DFT results

crystal	space group	functional	volume per atom [Å3/atom]
BAl2As2Sb	Imm2, #44	MACE-MPA-0 (machine-learned potential)	21.7